| crystal | case | theory | H-Al internuclear distance across the new bond in the optimized product structure [Å] |
|---|---|---|---|
| otherwise unpassivated AlAs(110) surface | reaction Ga(C2H5)2* → GaC2H5* + H* + C2H4(g) (β-hydride elimination; the group's β H atom goes to a surface Al atom that is three or more bonds from its site) at two bonded surface atoms (Al-H and As-Ga(C2H5)2), 1.36 nm² supercell | r2SCAN+rVV10 | 1.88 |